First-principles data

Formula, Case, Functional, Remark, Result
"hydroxylated ZrO2(-111) (monoclinic) with 2.3 terminal OH, 2.3 bridging OH and 2.3 H2O per square nanometre", "reaction O-H* + InMe3 → O-InMe2* + CH4 (first ligand exchange), 1.33 nm² surface cell", transition-state theory on rev-vdW-DF2//r²SCAN+rVV10, r2SCAN+rVV10 missed its lab check on barriers, log10 of the rate in s⁻¹ per unoccupied site for gas-phase reactant at 1 Torr crossing the barrier at 100 °C 3.1; log10 of the rate in s⁻¹ per unoccupied site for gas-phase reactant at 1 Torr crossing the barrier at 200 °C 2.3; log10 of the rate in s⁻¹ per unoccupied site for gas-phase reactant at 1 Torr crossing the barrier at 300 °C 1.8; log10 of the rate in s⁻¹ per unoccupied site for gas-phase reactant at 1 Torr crossing the barrier at 400 °C 1.5
α-cristobalite SiO2(101) with a single-silanol density of 4.9 nm⁻², "reaction Zr-O-H* + GaMe3 → Zr-O-GaMe2* + CH4 (next cycle's ligand exchange; following O-H* + ZrCl4 → O-ZrCl3* + HCl and then O-ZrCl3* + H2O → O-ZrCl2(OH)* + HCl and then O-ZrCl2(OH)* + H2O → O-ZrCl(OH)2* + HCl and then O-ZrCl(OH)2* + H2O → O-Zr(OH)3* + HCl; the grafted Zr is bonded to one O and one OH of the surface), 1.63 nm² supercell", transition-state theory on r²SCAN+rVV10, this method missed its lab check on barriers, log10 of the gas-surface reaction rate per available site (s⁻¹) at a reactant partial pressure of 1 Torr and 100 °C 2.1; log10 of the gas-surface reaction rate per available site (s⁻¹) at a reactant partial pressure of 1 Torr and 200 °C 1.6; log10 of the gas-surface reaction rate per available site (s⁻¹) at a reactant partial pressure of 1 Torr and 300 °C 1.2; log10 of the gas-surface reaction rate per available site (s⁻¹) at a reactant partial pressure of 1 Torr and 400 °C 1.0; base-10 logarithm of the forward reaction rate constant (s⁻¹) from the adsorbed complex at 100 °C 2.8; base-10 logarithm of the forward reaction rate constant (s⁻¹) from the adsorbed complex at 200 °C 4.8
(100) surface of Si0.5Ge0.5 in the 2×1 reconstruction with one Cl at each end of every dimer, "etch step (*Ge)(*Si)GeCl2 + H(g) → (*Ge)GeHCl2 + *Si• (H• breaking the Ge-Si back bond, from the Ge side; once the site has reacted with 1 Cl2), at a site with one Ge that starts bonded to Cl at 2.18, Cl at 2.27, Si at 2.44 and Ge at 2.52 Å, whose 2.44 Å bond breaks, 1.22 nm² cell", transition-state theory on rev-vdW-DF2//r²SCAN+rVV10, "r2SCAN+rVV10 missed its lab check on barriers; a lower path may exist; for an etchant aimed at that atom, though a free one may go elsewhere; includes the strain of a crowded layer; one random arrangement of the alloy; semilocal DFT tends to lower or remove radicals' barriers", log10 of the forward rate per vacant site (s⁻¹) from the gas at a reactant partial pressure of 1 Torr and 25 °C 5.2; log10 of the forward rate per vacant site (s⁻¹) from the gas at a reactant partial pressure of 1 Torr and 250 °C 5.3; log10 of the forward rate per vacant site (s⁻¹) from the gas at a reactant partial pressure of 1 Torr and 600 °C 5.4
unmodified α-MoO3(010) surface, "etch step F2(g) → F (near the surface, with no covalent bond to it) + F (on 1 Mo) (F2 breaking its F-F bond), 1.29 nm² surface cell", transition-state theory on rev-vdW-DF2//r²SCAN+rVV10, not checked against measurements; the slab may be too thin, "base-10 logarithm of the forward rate per unoccupied site in s⁻¹, from the gas at 1 Torr, 25 °C -7.6; base-10 logarithm of the forward rate per unoccupied site in s⁻¹, from the gas at 1 Torr, 250 °C -3.3; base-10 logarithm of the forward rate per unoccupied site in s⁻¹, from the gas at 1 Torr, 600 °C -0.8"
clean InAs(001)-β2(2×4), "reaction PH3(g) → PH2* + H* (dissociative adsorption) at the two atoms of one dimer (bare As and bare As), the dimer is a top one, 2.96 nm² cell", transition-state theory on HSE06-D3(BJ)//r²SCAN+rVV10, r2SCAN+rVV10 missed its lab check on barriers, "log10 of the rate in s⁻¹ per unoccupied site for gas-phase reactant at 1 Torr crossing the barrier at 400 °C -2.4; log10 of the rate in s⁻¹ per unoccupied site for gas-phase reactant at 1 Torr crossing the barrier at 550 °C -1.3; log10 of the rate in s⁻¹ per unoccupied site for gas-phase reactant at 1 Torr crossing the barrier at 700 °C -0.5; log10 of the surface reaction rate constant in s⁻¹, starting from the adsorbed state, at 400 °C 1.8; log10 of the surface reaction rate constant in s⁻¹, starting from the adsorbed state, at 550 °C 3.8; log10 of the surface reaction rate constant in s⁻¹, starting from the adsorbed state, at 700 °C 5.2"
(111) face of silicon capped with hydrogen atoms, "reaction GaCH3(g) + H* → GaH(CH3)* (insertion in a surface bond) at a surface Si atom, 1.15 nm² surface cell", transition-state theory on r²SCAN+rVV10, not checked against measurements, "log10 of the rate in s⁻¹ per unoccupied site for gas-phase reactant at 1 Torr crossing the barrier at 400 °C 0.4; log10 of the rate in s⁻¹ per unoccupied site for gas-phase reactant at 1 Torr crossing the barrier at 600 °C 0.8; log10 of the rate in s⁻¹ per unoccupied site for gas-phase reactant at 1 Torr crossing the barrier at 800 °C 1.1; log10 of the rate in s⁻¹ per unoccupied site for gas-phase reactant at 1 Torr crossing the barrier at 1000 °C 1.3; log10 of the surface reaction rate constant in s⁻¹, starting from the adsorbed state, at 400 °C 8.8; log10 of the surface reaction rate constant in s⁻¹, starting from the adsorbed state, at 600 °C 9.5"
β-Si3N4(0001) with 6.0 NH2 and 6.0 NH per nm², "etch step (*N)2(*NH)SiF + HF(g) → (*N)2SiF2···*NH2 (HF adding across the Si-N back bond (to *NH)), 1.50 nm² cell", transition-state theory on r²SCAN+rVV10, this method missed its lab check on barriers, "base-10 logarithm of the forward rate per unoccupied site in s⁻¹, from the gas at 1 Torr, 250 °C -3.7; base-10 logarithm of the forward rate per unoccupied site in s⁻¹, from the gas at 1 Torr, 600 °C -1.3; log10 of the surface reaction rate constant in s⁻¹ at 25 °C, from the adsorbed state -11.6; log10 of the surface reaction rate constant in s⁻¹ at 250 °C, from the adsorbed state -1.3; log10 of the surface reaction rate constant in s⁻¹ at 600 °C, from the adsorbed state 4.2"
C(100)-(2×1):H diamond with one H per dimer C, "etch step (*C)2(*CH)CH + NF2(g) → (*C)2(*CH)C• + NHF2(g) (NF2• taking H), 1.01 nm² surface cell", transition-state theory on HSE06-D3(BJ)//r²SCAN+rVV10, this method missed its lab check on barriers; semilocal DFT tends to lower or remove radicals' barriers; the products lie above the transition state, "log10 of the forward rate per vacant site (s⁻¹) from the gas at a reactant partial pressure of 1 Torr and 25 °C -13.5; log10 of the forward rate per vacant site (s⁻¹) from the gas at a reactant partial pressure of 1 Torr and 250 °C -6.7; log10 of the forward rate per vacant site (s⁻¹) from the gas at a reactant partial pressure of 1 Torr and 600 °C -2.9; log10 k (k in s⁻¹, reaction from the adsorbed state, 25 °C) -4.8"
hydroxylated bixbyite In2O3(111) surface with a bridging OH density of 3.4 nm⁻², "reaction O-H* + SnBr4 → O-SnBr3* + HBr (first ligand exchange), 1.78 nm² surface cell", transition-state theory on RPBE//r²SCAN+rVV10, r2SCAN+rVV10 missed its lab check on barriers; a lower path may exist; the products lie above the transition state; the saddle may be that of another motion, "log10 of the rate in s⁻¹ per unoccupied site for gas-phase reactant at 1 Torr crossing the barrier at 300 °C -8.9; log10 of the rate in s⁻¹ per unoccupied site for gas-phase reactant at 1 Torr crossing the barrier at 400 °C -7.5; log k (base 10, s⁻¹) relative to an intermediate as the starting state, T = 100 °C -4.9; log k (base 10, s⁻¹) relative to an intermediate as the starting state, T = 200 °C -1.0; log k (base 10, s⁻¹) relative to an intermediate as the starting state, T = 300 °C 1.5; log k (base 10, s⁻¹) relative to an intermediate as the starting state, T = 400 °C 3.3"
bare GaAs(110) facet, "reaction AlMe3 → AlMe2* + Me* (dissociative adsorption), 1.35 nm² surface cell", transition-state theory on rev-vdW-DF2//r²SCAN+rVV10, r2SCAN+rVV10 missed its lab check on barriers, "log10 of the rate in s⁻¹ per unoccupied site for gas-phase reactant at 1 Torr crossing the barrier at 400 °C 4.0; log10 of the surface reaction rate constant in s⁻¹, starting from the adsorbed state, at 100 °C 9.5; log10 of the surface reaction rate constant in s⁻¹, starting from the adsorbed state, at 200 °C 10.2; log10 of the surface reaction rate constant in s⁻¹, starting from the adsorbed state, at 300 °C 10.7; log10 of the surface reaction rate constant in s⁻¹, starting from the adsorbed state, at 400 °C 11.0"
CaF2 surface with (111) orientation, "ligand transfer F* + SiHCl(CH3)2 → Cl* + SiHF(CH3)2, which hands Cl to a top Ca atom (originally bonded to 7 F), 1.52 nm² surface cell", transition-state theory on rev-vdW-DF2//r²SCAN+rVV10, r2SCAN+rVV10 missed its lab check on barriers; a barrierless path may exist; a lower path may exist, "base-10 logarithm of the forward rate per unoccupied site in s⁻¹, from the gas at 1 Torr, 150 °C -4.3; base-10 logarithm of the forward rate per unoccupied site in s⁻¹, from the gas at 1 Torr, 250 °C -3.4; base-10 logarithm of the forward rate per unoccupied site in s⁻¹, from the gas at 1 Torr, 350 °C -2.8; log10 of the surface reaction rate constant in s⁻¹ at 150 °C, from the adsorbed state 3.9; log10 of the surface reaction rate constant in s⁻¹ at 250 °C, from the adsorbed state 5.3; log10 of the surface reaction rate constant in s⁻¹ at 350 °C, from the adsorbed state 6.3"
HfF4 surface with (100) orientation, "ligand transfer F* + AlCl(CH3)2 → CH3* + AlFCl(CH3), which hands CH3 to a top Hf atom (originally bonded to 6 F; already with 2 CH3 in place of as many F), 1.52 nm² surface cell", transition-state theory on rev-vdW-DF2//r²SCAN+rVV10, r2SCAN+rVV10 missed its lab check on barriers; a lower path may exist; the barrier may be largely the molecule's release from another site; the products lie above the transition state, "base-10 logarithm of the forward rate per unoccupied site in s⁻¹, from the gas at 1 Torr, 250 °C -10.3; base-10 logarithm of the forward rate per unoccupied site in s⁻¹, from the gas at 1 Torr, 350 °C -8.9; log10 of the surface reaction rate constant in s⁻¹ at 150 °C, from the adsorbed state -13.0; log10 of the surface reaction rate constant in s⁻¹ at 250 °C, from the adsorbed state -8.3; log10 of the surface reaction rate constant in s⁻¹ at 350 °C, from the adsorbed state -5.1"
β-ZrF4(100) slab with one ZrF4 unit added, "ligand transfer F* + HI → I* + HF, which hands I to the added Zr atom (originally bonded to 6 F), 1.54 nm² surface cell", transition-state theory on rev-vdW-DF2//r²SCAN+rVV10, r2SCAN+rVV10 missed its lab check on barriers; the products lie above the transition state, "base-10 logarithm of the forward rate per unoccupied site in s⁻¹, from the gas at 1 Torr, 150 °C 0.5; base-10 logarithm of the forward rate per unoccupied site in s⁻¹, from the gas at 1 Torr, 250 °C 0.8; base-10 logarithm of the forward rate per unoccupied site in s⁻¹, from the gas at 1 Torr, 350 °C 1.0; log10 of the surface reaction rate constant in s⁻¹ at 150 °C, from the adsorbed state 8.3; log10 of the surface reaction rate constant in s⁻¹ at 250 °C, from the adsorbed state 9.0; log10 of the surface reaction rate constant in s⁻¹ at 350 °C, from the adsorbed state 9.5"
clean Re(0001) slab, "etch step CHF3(g) → CHF2 (on 3 Re) + F (on 1 Re) (CHF3 breaking its C-F bond), 1.05 nm² surface cell", transition-state theory on RPBE//r²SCAN+rVV10, not checked against measurements; a lower path may exist, "base-10 logarithm of the forward rate per unoccupied site in s⁻¹, from the gas at 1 Torr, 25 °C -22.9; base-10 logarithm of the forward rate per unoccupied site in s⁻¹, from the gas at 1 Torr, 250 °C -11.3; base-10 logarithm of the forward rate per unoccupied site in s⁻¹, from the gas at 1 Torr, 600 °C -4.7"
H-passivated Ge(001)-(2×1), "reaction AsH3(g) + H* → AsH2* + H2(g) (exchange with a surface group; the two bonds swap partners) at a surface Sn atom next to Ge, 2.56 nm² surface cell", transition-state theory on ωB97M-V//r²SCAN+rVV10 with a CCSD(T) cluster correction, not checked against measurements, "log10 of the rate in s⁻¹ per unoccupied site for gas-phase reactant at 1 Torr crossing the barrier at 300 °C -11.8; log10 of the rate in s⁻¹ per unoccupied site for gas-phase reactant at 1 Torr crossing the barrier at 400 °C -9.6; log10 of the rate in s⁻¹ per unoccupied site for gas-phase reactant at 1 Torr crossing the barrier at 500 °C -7.9; log10 of the surface reaction rate constant in s⁻¹, starting from the adsorbed state, at 300 °C -4.0; log10 of the surface reaction rate constant in s⁻¹, starting from the adsorbed state, at 400 °C -1.6; log10 of the surface reaction rate constant in s⁻¹, starting from the adsorbed state, at 500 °C 0.2"
chlorinated α-Al2O3(0001) surface with 5.1 terminal Cl/nm² and 5.1 bridging OH/nm², "etch step *AlCl + HF(g) → *AlCl-F + H (on 1 O) (HF splitting its H-F bond), 1.37 nm² surface cell", transition-state theory on RPBE//r²SCAN+rVV10, not checked against measurements; the saddle may be that of another motion, log10 of the forward rate per vacant site (s⁻¹) from the gas at a reactant partial pressure of 1 Torr and 25 °C -5.1; log10 of the forward rate per vacant site (s⁻¹) from the gas at a reactant partial pressure of 1 Torr and 250 °C -1.9; log10 of the forward rate per vacant site (s⁻¹) from the gas at a reactant partial pressure of 1 Torr and 600 °C -0.2
clean GaAs(110), "reaction AsH3(g) → AsH2* + H* (dissociative adsorption; AsH2 goes to the Ga atom and H to the Bi atom) at two bonded surface atoms (bare Ga and bare Bi), 1.35 nm² cell", transition-state theory on RPBE//r²SCAN+rVV10, r2SCAN+rVV10 missed its lab check on barriers, log10 of the rate in s⁻¹ per unoccupied site for gas-phase reactant at 1 Torr crossing the barrier at 400 °C -4.8; log10 of the rate in s⁻¹ per unoccupied site for gas-phase reactant at 1 Torr crossing the barrier at 550 °C -3.4; log10 of the rate in s⁻¹ per unoccupied site for gas-phase reactant at 1 Torr crossing the barrier at 700 °C -2.3
hydroxylated rutile SnO2(110) at terminal and bridging OH coverages of 4.7 and 4.7 per nm², "reaction O-H* + InMe3 → O-InMe2* + CH4 (first ligand exchange), 1.29 nm² surface cell", transition-state theory on RPBE//r²SCAN+rVV10, r2SCAN+rVV10 missed its lab check on barriers; other bonds change too; sensitive to the slab's thickness, log10 of the rate in s⁻¹ per unoccupied site for gas-phase reactant at 1 Torr crossing the barrier at 100 °C -9.8; log10 of the rate in s⁻¹ per unoccupied site for gas-phase reactant at 1 Torr crossing the barrier at 200 °C -8.0; log10 of the rate in s⁻¹ per unoccupied site for gas-phase reactant at 1 Torr crossing the barrier at 300 °C -6.8; log10 of the rate in s⁻¹ per unoccupied site for gas-phase reactant at 1 Torr crossing the barrier at 400 °C -5.9
otherwise Cl-covered Ge(001)-2×1, "reaction C2H2(g) → C2H2* (addition to dangling bonds; one C atom bonds to each site) at the two atoms of one dimer (bare Ge and bare Ge), 2.56 nm² cell", transition-state theory on HSE06-D3(BJ)//r²SCAN+rVV10 with a ωB97M-V cluster correction, r2SCAN+rVV10 missed its lab check on barriers, "log10 of the rate in s⁻¹ per unoccupied site for gas-phase reactant at 1 Torr crossing the barrier at 400 °C 4.7; log10 of the rate in s⁻¹ per unoccupied site for gas-phase reactant at 1 Torr crossing the barrier at 500 °C 4.4; log10 of the surface reaction rate constant in s⁻¹, starting from the adsorbed state, at 300 °C 7.5; log10 of the surface reaction rate constant in s⁻¹, starting from the adsorbed state, at 400 °C 8.2; log10 of the surface reaction rate constant in s⁻¹, starting from the adsorbed state, at 500 °C 8.7"
clean a-HfO2, "etch step SF6(g) → F (on 1 Hf) + SF5 (on 1 Hf and 1 O) (SF6 breaking its S-F bond), 1.19 nm² surface cell", transition-state theory on r²SCAN+rVV10, not checked against measurements; a lower path may exist; one patch of a glass that a learned potential made, "base-10 logarithm of the forward rate per unoccupied site in s⁻¹, from the gas at 1 Torr, 25 °C -10.4; base-10 logarithm of the forward rate per unoccupied site in s⁻¹, from the gas at 1 Torr, 250 °C -4.3; base-10 logarithm of the forward rate per unoccupied site in s⁻¹, from the gas at 1 Torr, 600 °C -0.8; log10 of the surface reaction rate constant in s⁻¹ at 25 °C, from the adsorbed state -8.7; log10 of the surface reaction rate constant in s⁻¹ at 250 °C, from the adsorbed state 1.1; log10 of the surface reaction rate constant in s⁻¹ at 600 °C, from the adsorbed state 6.4"
a-InGaZnO4 with 6.9 OH/nm², "reaction O-SiCl3* + H2O → O-SiCl2(OH)* + HCl (co-reactant's ligand exchange; following O-H* + SiCl4 → O-SiCl3* + HCl; the grafted Si is bonded to one O of the surface), 1.16 nm² surface cell", transition-state theory on RPBE//r²SCAN+rVV10, r2SCAN+rVV10 missed its lab check on barriers; a lower path may exist; one patch of a glass that a learned potential made, "log10 of the rate in s⁻¹ per unoccupied site for gas-phase reactant at 1 Torr crossing the barrier at 100 °C -12.3; log10 of the rate in s⁻¹ per unoccupied site for gas-phase reactant at 1 Torr crossing the barrier at 200 °C -9.5; log10 of the rate in s⁻¹ per unoccupied site for gas-phase reactant at 1 Torr crossing the barrier at 300 °C -7.7; log10 of the rate in s⁻¹ per unoccupied site for gas-phase reactant at 1 Torr crossing the barrier at 400 °C -6.4; log10 of the surface reaction rate constant in s⁻¹, starting from the adsorbed state, at 100 °C -4.5; log10 of the surface reaction rate constant in s⁻¹, starting from the adsorbed state, at 200 °C -1.0"
otherwise clean GaP(110), "reaction AsH3(g) + Cl* → AsH2* + HCl(g) (exchange with a surface group; the molecule's H atom bonds to the surface group's Cl atom, and the rest of the molecule stays on the surface) at a surface Ga atom, a neighbouring P bears H, 1.25 nm² cell", transition-state theory on rev-vdW-DF2//r²SCAN+rVV10, not checked against measurements; the barrier may be largely the molecule's release from another site; the products lie above the transition state, log10 of the gas-surface reaction rate per available site (s⁻¹) at a reactant partial pressure of 1 Torr and 400 °C -1.3; log10 of the gas-surface reaction rate per available site (s⁻¹) at a reactant partial pressure of 1 Torr and 550 °C -0.6; log10 of the gas-surface reaction rate per available site (s⁻¹) at a reactant partial pressure of 1 Torr and 700 °C 0.0; base-10 logarithm of the forward reaction rate constant (s⁻¹) from the adsorbed complex at 400 °C 3.8; base-10 logarithm of the forward reaction rate constant (s⁻¹) from the adsorbed complex at 550 °C 5.5; base-10 logarithm of the forward reaction rate constant (s⁻¹) from the adsorbed complex at 700 °C 6.7
"RuO2 (110) surface, no adsorbates", "etch step CH3Cl(g) → CH3 (on 1 Ru) + Cl (on 1 Ru) (CH3Cl breaking its C-Cl bond), 1.18 nm² surface cell", transition-state theory on RPBE//r²SCAN+rVV10, not checked against measurements; its electronic state is in doubt; r2SCAN+rVV10's magnetism here may be an artefact, "base-10 logarithm of the forward rate per unoccupied site in s⁻¹, from the gas at 1 Torr, 250 °C -11.6; base-10 logarithm of the forward rate per unoccupied site in s⁻¹, from the gas at 1 Torr, 600 °C -6.4; log10 of the surface reaction rate constant in s⁻¹ at 25 °C, from the adsorbed state -11.3"
"TiO2 (rutile, P4₂/mnm, clean (110) surface)", "ligand transfer O* + COCl2 → O-COCl* + Cl*, which hands Cl to a top Ti atom (originally bonded to 5 O), 1.15 nm² surface cell", transition-state theory on HSE06-D3(BJ)//r²SCAN+rVV10, not checked against measurements; sensitive to the slab's thickness, "base-10 logarithm of the forward rate per unoccupied site in s⁻¹, from the gas at 1 Torr, 150 °C 2.6; base-10 logarithm of the forward rate per unoccupied site in s⁻¹, from the gas at 1 Torr, 250 °C 2.1; base-10 logarithm of the forward rate per unoccupied site in s⁻¹, from the gas at 1 Torr, 350 °C 1.8; log10 of the surface reaction rate constant in s⁻¹ at 150 °C, from the adsorbed state 4.4; log10 of the surface reaction rate constant in s⁻¹ at 250 °C, from the adsorbed state 5.8; log10 of the surface reaction rate constant in s⁻¹ at 350 °C, from the adsorbed state 6.8"
clean Y2O3(111) slab with the bixbyite structure, "ligand transfer O* + CCl4 → O-CCl3* + Cl*, which hands Cl to a top Y atom (originally bonded to 5 O), 1.94 nm² surface cell", transition-state theory on HSE06-D3(BJ)//r²SCAN+rVV10, not checked against measurements; a lower path may exist; the ligand ends on another atom, "base-10 logarithm of the forward rate per unoccupied site in s⁻¹, from the gas at 1 Torr, 250 °C 4.2; base-10 logarithm of the forward rate per unoccupied site in s⁻¹, from the gas at 1 Torr, 350 °C 3.9; log10 of the surface reaction rate constant in s⁻¹ at 150 °C, from the adsorbed state 4.4; log10 of the surface reaction rate constant in s⁻¹ at 250 °C, from the adsorbed state 6.1; log10 of the surface reaction rate constant in s⁻¹ at 350 °C, from the adsorbed state 7.3"
AlN(10-10) surface passivated with one fluorine atom on every top-layer aluminum and one hydrogen atom on every top-layer nitrogen, "etch step *NH + HCl(g) → Cl (on 1 Al) + *NH-H (HCl splitting its H-Cl bond), 0.93 nm² surface cell", transition-state theory on r²SCAN+rVV10, not checked against measurements, "log10 of the forward rate per vacant site (s⁻¹) from the gas at a reactant partial pressure of 1 Torr and 25 °C -28.2; log10 of the forward rate per vacant site (s⁻¹) from the gas at a reactant partial pressure of 1 Torr and 250 °C -15.3; log10 of the forward rate per vacant site (s⁻¹) from the gas at a reactant partial pressure of 1 Torr and 600 °C -8.3; log10 k (k in s⁻¹, reaction from the adsorbed state, 25 °C) -25.6; log10 k (k in s⁻¹, reaction from the adsorbed state, 250 °C) -9.9; log10 k (k in s⁻¹, reaction from the adsorbed state, 600 °C) -1.6"
"a-Si2N2O with coverages of 1.7 nm⁻² for NH2, 3.4 nm⁻² for OH and 3.4 nm⁻² for NH", "etch step (*NH)(*O)SiF2 + HF(g) → (*NH)SiF3 + *OH (HF breaking the Si-O back bond, with a neighbouring group of the surface as the proton's relay; once the site has reacted with 1 HF), at the Si coordinated before reaction to two F (1.58, 1.60 Å), one O (1.62 Å) and one N (1.68 Å), the 1.62 Å bond breaking, 1.18 nm² cell", transition-state theory on RPBE//r²SCAN+rVV10, "r2SCAN+rVV10 missed its lab check on barriers; a higher saddle may lie on the way; its edge-sharing tetrahedra may be unusually reactive; one patch of a glass that a learned potential made; one site of one small amorphous model; the surface is metastable, as it has a lower form", "log10 of the forward rate per vacant site (s⁻¹) from the gas at a reactant partial pressure of 1 Torr and 250 °C -5.2; log10 of the forward rate per vacant site (s⁻¹) from the gas at a reactant partial pressure of 1 Torr and 600 °C -2.4; log10 k (k in s⁻¹, reaction from the adsorbed state, 25 °C) -11.1; log10 k (k in s⁻¹, reaction from the adsorbed state, 250 °C) -1.1; log10 k (k in s⁻¹, reaction from the adsorbed state, 600 °C) 4.1"
monolayer MoS2 with one in 16 top-layer S atoms missing, "etch step COF2(g) → COF (near the surface, with no covalent bond to it) + F (on 3 Mo) (COF2 breaking its C-F bond), 1.40 nm² surface cell", transition-state theory on RPBE//r²SCAN+rVV10, not checked against measurements, log10 of the forward rate per vacant site (s⁻¹) from the gas at a reactant partial pressure of 1 Torr and 25 °C -30.9; log10 of the forward rate per vacant site (s⁻¹) from the gas at a reactant partial pressure of 1 Torr and 250 °C -16.4; log10 of the forward rate per vacant site (s⁻¹) from the gas at a reactant partial pressure of 1 Torr and 600 °C -8.4
monoclinic-phase WO3(001) with no adsorbates, "reaction H2 → H* + H* (dissociative adsorption), 1.08 nm² surface cell", transition-state theory on r²SCAN+rVV10, this method missed its lab check on barriers, log10 of the rate in s⁻¹ per unoccupied site for gas-phase reactant at 1 Torr crossing the barrier at 100 °C -8.4; log10 of the rate in s⁻¹ per unoccupied site for gas-phase reactant at 1 Torr crossing the barrier at 200 °C -6.0; log10 of the rate in s⁻¹ per unoccupied site for gas-phase reactant at 1 Torr crossing the barrier at 300 °C -4.4; log10 of the rate in s⁻¹ per unoccupied site for gas-phase reactant at 1 Torr crossing the barrier at 400 °C -3.3
LaF3(0001), "ligand transfer F* + Al(CH3)3 → CH3* + AlF(CH3)2, which hands CH3 to a top La atom (originally bonded to 9 F; already with 2 CH3 in place of as many F), 1.33 nm² cell", transition-state theory on rev-vdW-DF2//r²SCAN+rVV10, r2SCAN+rVV10 missed its lab check on barriers; a higher saddle may lie on the way; the barrier may be largely the molecule's release from another site; the products lie above the transition state, "base-10 logarithm of the forward rate per unoccupied site in s⁻¹, from the gas at 1 Torr, 250 °C -6.1; base-10 logarithm of the forward rate per unoccupied site in s⁻¹, from the gas at 1 Torr, 350 °C -5.3; log10 of the surface reaction rate constant in s⁻¹ at 150 °C, from the adsorbed state -8.1; log10 of the surface reaction rate constant in s⁻¹ at 250 °C, from the adsorbed state -4.2; log10 of the surface reaction rate constant in s⁻¹ at 350 °C, from the adsorbed state -1.6"
bare InP(110) facet, "reaction NH3 → NH2* + H* (dissociative adsorption), 1.47 nm² surface cell", transition-state theory on ωB97M-V//r²SCAN+rVV10, r2SCAN+rVV10 missed its lab check on barriers, "log10 of the rate in s⁻¹ per unoccupied site for gas-phase reactant at 1 Torr crossing the barrier at 300 °C -5.3; log10 of the rate in s⁻¹ per unoccupied site for gas-phase reactant at 1 Torr crossing the barrier at 400 °C -4.2; log10 of the surface reaction rate constant in s⁻¹, starting from the adsorbed state, at 100 °C -14.5; log10 of the surface reaction rate constant in s⁻¹, starting from the adsorbed state, at 200 °C -8.9; log10 of the surface reaction rate constant in s⁻¹, starting from the adsorbed state, at 300 °C -5.2; log10 of the surface reaction rate constant in s⁻¹, starting from the adsorbed state, at 400 °C -2.5"
"Ti-terminated TiN(111) surface, free of adsorbates", "etch step CH3F(g) → CH3 (on 3 Ti) + F (on 3 Ti) (CH3F breaking its C-F bond), 0.93 nm² surface cell", transition-state theory on r²SCAN+rVV10, not checked against measurements; r2SCAN+rVV10's magnetism here may be an artefact, "base-10 logarithm of the forward rate per unoccupied site in s⁻¹, from the gas at 1 Torr, 600 °C 4.7"